Computed values

Q: What does ωB97M-V//ωB97X-D3(BJ) give for gaseous MoCp2F (name: bis(cyclopentadienyl)fluoromolybdenum)?
A: The 2S+1 (ground state) is 2.

Q: What does r2SCAN+rVV10 give for adsorption structure of NF3 on bare, non-hydroxylated β-Ga2O3(010) (adsorbed as the whole molecule, 0.73 per square nanometre) (remark: the surface is metastable, as it has a lower form; at best metastable, as a reacted form is lower in r2SCAN+rVV10)?
A: The sum of the net atomic Bader charges over the adsorbate is 0.02 e and the vacuum-level change caused by the adsorbate is -0.34 eV.